Calculated properties

[ωB97M-V//ωB97X-D3(BJ)] gaseous WCpH2, name: (cyclopentadienyl)dihydridotungsten (remark: a ground state's spin is unsure): ground-state multiplicity = 4
[ωB97M-V//ωB97X-D3(BJ)] gaseous TiCp(OMe)2⁻, anion of: (cyclopentadienyl)dimethoxotitanium (remark: a ground state's spin is unsure; more diffuse functions might bind the anion more; the ion is at best metastable): ground-state multiplicity = 1